DFT results

[r2SCAN+rVV10] amorphous SiO2 with 1.4 free OH per nm², etch step (*O)3Si(OH) + HCl(g) → (*O)3SiCl + H2O(g) (HCl replacing OH), at the Si that starts bonded to O at 1.62, O at 1.63, O at 1.65 and O at 1.66 Å, whose 1.62 Å bond breaks, 1.45 nm² cell (remark: one patch of a glass that a learned potential made; one site of one small amorphous model; the surface is metastable, as it has a lower form): outward surface dipole change per cell from before to after the step, with any gas-phase product removed = 0.02 e Å
[RPBE//rev-vdW-DF2] SiH adsorbed on Rh(211), 1.07 nm² of surface per periodic cell: average formation energy per adsorbate with respect to SiH4 and H2 gases, 0.9 adsorbates/nm² = -2.18 eV, average formation energy per adsorbate with respect to SiH4 and H2 gases, 3.7 adsorbates/nm² = -2.08 eV, average formation energy per adsorbate with respect to SiH4 and H2 gases, 5.6 adsorbates/nm² = -1.90 eV, average formation energy per adsorbate with respect to SiH4 and H2 gases, 7.5 adsorbates/nm² = -1.73 eV, average formation energy per adsorbate with respect to SiH4 and H2 gases, 9.4 adsorbates/nm² = -1.61 eV, average formation energy per adsorbate with respect to SiH4 and H2 gases, 11.2 adsorbates/nm² = -1.49 eV
[detailed balance with unit sticking on r2SCAN+rVV10//rev-vdW-DF2] Co(iPr-dad)2 adsorbed on Co/Si-terminated CoSi(100), iPr-dad: 1,4-diisopropyl-1,4-diazabutadiene (remark: the same calculation in rev-vdW-DF2 missed its lab check on binding energies; the energy of spin polarization is rev-vdW-DF2's; an adsorbed state has a lower form, perhaps behind a barrier; the slab's lower magnetic state isn't used): log10 k_des (s⁻¹) at 200 °C = 0.5, log10 k_des (s⁻¹) at 300 °C = 4.4, log10 k_des (s⁻¹) at 400 °C = 7.1
[ωB97M-V//ωB97X-D3(BJ)] addition MoO2Br2(g) + H2O(g) → MoO(OH)2Br2(g) (remark: not checked against measurements): activation enthalpy ΔH‡ at 298 K for the singlet pathway from isolated reactants = 76.9 kJ/mol
[ωB97M-V/C-PCM//B3LYP-D4] aqueous Si(OSiH3)F2-OSiH3 + HF reaction (Si–O cleavage, SiO2 cluster model), 1 M etchant, 4 more waters treated explicitly, associative channel (remark: this method missed its lab check; the change with temperature is unreliable): common logarithm of the transition-state theory (TST) rate per bond per second in 1 molar etchant at 80 °C = 2.5
[r2SCAN on r2SCAN+rVV10 geometries] Br-doped 2H-MoSe2 (P63/mmc) with 1.56% of Se sites substituted (5.0×10²⁰ cm⁻³), ordered uncharged dopants in a bulk layered crystal, r2SCAN+rVV10-optimized lattice of the undoped material, spin-orbit effects ignored (remark: not checked against measurements; the mass is rough, as the band is strongly mixed): folding-corrected band slope dE/dk at the Fermi surface relative to the undoped band's = 0.90
[rev-vdW-DF2] CH3NH on N-terminated ε-TaN(10-11) (remark: this method missed its lab check): formation energy referenced to gas-phase CH4, NH3 and H2 = -1.01 eV
[DFT (r2SCAN)] InP (indium phosphide) (#216), In-site Be at the 30° P-core Shockley partial, Burgers vector 1/6⟨112⟩, line along ⟨110⟩, glide plane (111), core structure: glide set, with its core atoms paired along the line, one defect per 16.7 Å of line: nearest-neighbor distance of Be at the dislocation core, charge state -1 = 2.19 Å, Löwdin atomic charge of Be at the dislocation core (defect charge state -1) = 1.38 e, distance of the lowest-energy site from the dislocation core centre, charge state -1 = 6.5 Å, percentage excess in Voronoi volume, in the pristine core, at its preferred site in charge state -1 = -2.6 %
[scalar-relativistic PBE0] isolated Br⁰–Y⁰ atom pair, energy: CM frame, scattering: classical, potential: repulsive part, state: lowest found (remark: not checked against measurements): diffusion cross-section Q⁽¹⁾ at E = 100 eV = 4.92 Å², diffusion cross-section Q⁽¹⁾ at E = 300 eV = 2.95 Å², diffusion cross-section Q⁽¹⁾ at E = 1000 eV = 1.53 Å², diffusion cross-section Q⁽¹⁾ at E = 3000 eV = 0.807 Å²
[RPBE ΔSCF on r2SCAN+rVV10 geometries] uncovered (0001) face of cobalt, surface Co atom (bonded to 9 Co, and to F of the adsorbate; 0.1 Å above the adsorbate-free surface's top heavy atom; one of 4 alike) beside reacted F2 (split into 2 × F (on Co)), coverage 1.19 × 10¹⁴ cm⁻² (remark: its lab check passed, but had no case like this; other products may be lower; about the mean of a spin-split line): Co 2p3/2 binding energy shift relative to the substrate peak = -0.19 eV
[scalar-relativistic LDA] isolated Al⁰–Sc⁰ atom pair, ΔE = E_pair − ΣE_atom, lowest electronic state identified (remark: not checked against measurements): E_int at R = 0.45 Å = 852.0 eV, E_int at R = 0.5 Å = 627.9 eV, E_int at R = 0.6 Å = 367.8 eV, E_int at R = 0.7 Å = 235.5 eV, E_int at R = 0.8 Å = 160.7 eV, E_int at R = 0.9 Å = 109.6 eV
[r2SCAN + SOC + Boltzmann transport with a constant mean free path] HgTaS2 (#166), r2SCAN-relaxed structure (remark: not checked against measurements; without dispersion, so weakly bound layers or chains may lie too far apart; the lattice has imaginary phonons at 295 K in one or more functionals): transverse orbital magnetoresistance Δρ/ρ at Bλ = 100 T nm (averaged over three axes) = 0.68 %, transverse orbital magnetoresistance Δρ/ρ at Bλ = 1000 T nm (averaged over three axes) = 29 %, longitudinal orbital MR (three-axis average, field × mean free path = 100 T nm) = 0.30 %, longitudinal orbital MR (three-axis average, field × mean free path = 1000 T nm) = 14 %
[r2SCAN+rVV10] fully strained (unrelaxed in-plane) epitaxial Ti layer on V(100), film thickness 1 ML (remark: the slab's magnetism may be an artefact): electronic work function (EWF) = 3.90 eV, nearest-neighbour distance between first-layer atoms and substrate V atoms = 2.62 Å, magnitude of the Hirshfeld spin moment per top-layer atom = 0.38 μ_B, surface d-band center vs. E_F, top layer = 1.25 eV
[r2SCAN+rVV10] amorphous-phase AlN, one H2O molecule, lowest-energy interstitial site of one cell, centre 1.83 Å from the nearest pristine host atom, shortest contact with the host H···N 1.36 Å, static configuration (remark: a learned potential made the glass; bonds of the glass change; for the intact gas, which may also react with the glass): overall charge on the molecule by Bader partitioning = -0.27 e, maximum intramolecular bond distance = 1.055 Å, largest single-atom displacement of the glass network = 0.37 Å, glass strain energy = 1.46 eV
[DFT (r2SCAN)] polar Pca2₁ phase of Hf0.5Zr0.5O2 with 6.25 cat.% Ge, (111) film, +2% biaxial strain, one Hf15Zr15Ge2O64 SQS, lowest-barrier unconstrained switching path found, 32 f.u. (remark: not checked against measurements): polarization switching barrier = 16.9 meV per formula unit
[a collision-limit estimate on ωB97M-V//PBE0-D3(BJ)] the gas-phase reaction TaCl3(OH)2 → TaCl3(OH) + OH (remark: not checked against measurements): log10 k_∞ (s⁻¹), upper bound, 200 °C = -28.7, log10 k_∞ (s⁻¹), upper bound, 300 °C = -20.5, log10 k_∞ (s⁻¹), upper bound, 400 °C = -14.7
[optB88-vdW//rev-vdW-DF2] reaction Ti(N(CH3)2)(NH3)* → Ti(N(CH3)2)(NH2)* + H* on N/Ti-terminated TiN(100) (remark: the same calculation in rev-vdW-DF2 missed its lab check; the barrier may be too low, as DFT didn't follow the whole path): activation energy from the adsorbed reactant = 0.40 eV
[scalar-relativistic r2SCAN] isolated C⁰–S⁰ atom pair, ΔE = E_pair − ΣE_atom, lowest electronic state identified (remark: not checked against measurements; the basis may hold a barely bound electron too tightly): E_int at R = 0.15 Å = 3814.4 eV
[r2SCAN+rVV10] organosilicate glass (SiCOH) with CH3/Si = 2/3 (Si27C18O45H54 model), one Kr atom, closest guest–host pair Kr···H at 2.74 Å, in one cell's bottleneck centred 1.68 Å from the nearest atom of the glass without the guest (remark: not checked against measurements; the glass is a bond-switching model): permeation barrier (highest point on the lowest-barrier path through the glass, relative to the free gas) = 0.35 eV, diffusion activation energy E_D (maximum along the most favourable pathway through the glass, measured from the most stable site) = 0.62 eV, ZPVE contribution to the permeation energy barrier = 0.01 eV
[LAK on r2SCAN geometries] a-InGaZnO (In:Ga:Zn = 1:1:4), O atom (bonded to 1 In and 3 Zn at 1.95 to 2.26 Å), pristine, quenched model 4 (remark: such values missed their lab check; a learned potential made the glass): ¹⁷O quadrupole coupling C_Q (eQV_zz/h) = -2.05 MHz
[r2SCAN on r2SCAN+rVV10 geometries] H/Ge(100)-(2×1) (1 ML, one H per dimer atom), C atom (in C9H24HfN3; bonded to 2 H, N and C; one of 3 alike) of the adsorbed product of the step Ge-H* + Hf(NEtMe)4 → Ge-Hf(NEtMe)3* + HNEtMe, coverage 0.78 × 10¹⁴ cm⁻² (remark: the product may have lower forms): Q_Bader of C (ground state) = 0.43 e, final-state Bader charge of C, including the core-hole charge = -0.71 e, core-hole-induced increase in the adsorbate's Bader electron count (overestimates CT) = 0.15, highest minus lowest initial-state C 1s core-level shift (CLS) among like atoms = 0.06 eV
[ωB97M-V//ωB97X-D3(BJ)] dissociative electron ionisation of an isolated SnHI3 molecule into SnHI2⁺, atomic iodine and 2 outgoing electrons (remark: not checked against measurements): thermochemical threshold at 0 K = 10.03 eV
[RPBE//r2SCAN+rVV10] NiCl2 (10-14) surface, reaction Ni* + CH3CN(g) → Ni(CH3CN)* at a top Ni atom (originally bonded to 5 Cl), simulation cell with a 1.44 nm² cross-section parallel to the surface (remark: not checked against measurements): reaction energy for uptake of the ligand = -0.36 eV
[HSE06 (partly with r2SCAN force constants) + T-matrix and Boltzmann transport] α-alumina (#167), C_O center, defects of charge -2 at 1×10²⁰ cm⁻³, no scattering by free electrons or holes, mean over crystal directions (remark: the same calculation in r2SCAN missed its lab check on dopants that give free carriers; the defect's scattering is probably a little low; the change in the bonds probably reaches beyond the atoms calculated): thermal conductivity (lattice part, 200 K) = 57.4 W m-1 K-1, thermal conductivity (lattice part, 400 K) = 23.1 W m-1 K-1, thermal conductivity (lattice part, 600 K) = 15.2 W m-1 K-1
[hybrid DFT (HSE06)] interstitial H near the interface of SiO2 on Si(001) under 1.5% biaxial compression, 8.3 Å into the Si from interface 1, bonded to 2 Si at charge +1, bonded to 1 Si at charge -1 (remark: one site in one model; this method missed its lab check; includes rebonding): ΔQ = (Σ m_i ΔR_i²)^½ between charge states +1 and -1 = 5.4 amu^½ Å
[optB88-vdW//rev-vdW-DF2] the reaction Ni(CH2CHCH2)* → Ni(CH2CCH2)* + H* on Ni-terminated δ-Ni2Si(100) (axes b < a < c) (remark: this method puts whole depositions too far uphill): Δ_rE for separately adsorbed species = 0.75 eV
[transition-state theory on ωB97M-V//r2SCAN+rVV10] OH-terminated amorphous Ta2O5 (4.7 OH nm⁻²), reaction [C4H9S]* + Ru(EtCp)2 → EtCp* + [C4H9S]Ru(EtCp) (Ru(EtCp)2 = bis(ethylcyclopentadienyl)ruthenium) at a full inhibitor layer of butanethiol (bound by BuSH + OH* → C4H9S* + H2O; 3.1 per nm²), less one molecule per cell,, 1.27 nm² surface unit cell, gas-phase pressure of 10 Pa (remark: not checked against measurements; from a constrained structure, not a true saddle; one patch of a glass that a learned potential made; the products lie above the transition state; the slab has a lower form; with estimated vibrations): log10 of the surface reaction rate constant relative to the adsorbed state, k in s⁻¹, T = 250 °C = -12.0
[harmonic transition-state theory on RPBE//rev-vdW-DF2] formation of AlH2* and N(CH3)3* from AlH2(N(CH3)3)* on the (111)-oriented Cu surface: log10 of the forward rate coefficient in s⁻¹ at 200 °C = 6.6, log10 of the forward rate coefficient in s⁻¹ at 300 °C = 7.8, log10 of the forward rate coefficient in s⁻¹ at 400 °C = 8.7, log10 of the reverse rate constant in s⁻¹ at 300 °C, per site at unit coverages = 13.0
[r2SCAN ΔSCF] a-InGaZnO (In:Ga:Zn = 10:1:1), O atom (neighbours Ga at 1.85 Å (which has 5 O), In at 2.13 Å (5 O), In at 2.20 Å (5 O), In at 2.21 Å (6 O); 2.43 Å from the defect) at interstitial H (charge -1; as H on metal; nearest metals In at 2.0 Å, In at 2.0 Å, In at 2.5 Å, In at 3.0 Å and Zn at 3.1 Å) (remark: not checked against measurements; a learned potential made the glass; usually not the lowest form at this charge; without the cell's charged background, about 0.2 eV higher per unit of positive charge): XPS chemical shift ΔE_b of the O 1s level relative to its mean in the defect-free film = -0.05 eV
[hybrid DFT (HSE06)] monoclinic gallium oxide, F_O–Li_Ga complex, energetically preferred configuration in each charge state (remark: the supercell may bias an open shell's anisotropy; not checked against measurements): dΔE_f/dε for (001) in-plane biaxial strain (positive in tension), q = +1, ε_F = 0 at the VBM = -113 meV/%, strain derivative of the defect formation energy under uniaxial tension along [100], charge state +1, Fermi level at the VBM = -67 meV/%
[DD-PBE0 on r2SCAN+rVV10 cells] amorphous SiOₓ with x = 1.75 (remark: the glass is a bond-switching model): calculated E_LUMO − E_HOMO, including tail states = 8.06 eV
[DFT (r2SCAN)] InGaZnO4 with an amorphous structure, 24 Zn atoms, pristine, quenched model 8 (remark: such values missed their lab check; a learned potential made the glass): mean absolute C_Q(⁶⁷Zn) (all sites) = 24.1 MHz, site-averaged magnitude of the ⁶⁷Zn NMR quadrupolar coupling C_Q (19 sites with 4 O in the first coordination shell) = 23.0 MHz, site-averaged magnitude of the ⁶⁷Zn NMR quadrupolar coupling C_Q (4 sites with 5 O in the first coordination shell) = 21.7 MHz